When MgPdGa [I4mm] is calculated with WC, the bulk modulus B0 is 89 GPa.

We ran DFT (r2SCAN) on ordered In₀.₅Ga₀.₅As [Pmm2] (remark: doubtful: the cell is unstable against strain in DFT) and found that its bulk modulus B0 is 67 GPa.

When TaSb [P213] is calculated with hybrid DFT (HSE06), the bulk modulus B0 is 162 GPa.

When La2PtNi [Pmc21] is calculated with PET-OMat-S (machine-learned potential), the bulk modulus B0 is 68 GPa.

We ran DFT (PBEsol) on Ti₂ZrTaW₄Si₄ [Amm2] and found that its bulk modulus B0 is 223 GPa.

We ran DFT (r2SCAN) on La₃Ag₂NiSn₃ [P6̄2m] and found that its bulk modulus B0 is 70 GPa.

We ran BEEF-vdW on MgSn₂PbTe₄ [P2/m] and found that its bulk modulus B0 is 38 GPa.

We ran DFT (PBEsol) on Sc3Cd2In [P4/mmm] and found that its bulk modulus B0 is 76 GPa.

We ran DFT-LDA on SnFe3 [Pm-3m] and found that its bulk modulus B0 is 193 GPa.

We ran PET-OMat-S (machine-learned potential) on Mg2InBi5 [I4/mmm] (remark: doubtful: it relaxed to a cell whose proportions differ from the given one's by over 8%) and found that its bulk modulus B0 is 43 GPa.

When Ti₈Fe₃Ag [P4/mmm] is calculated with PET-OMat-S (machine-learned potential), the bulk modulus B0 is 133 GPa.

We ran hybrid DFT (HSE06) on Sc₂NiAl₃ [R3̄m] and found that its bulk modulus B0 is 105 GPa.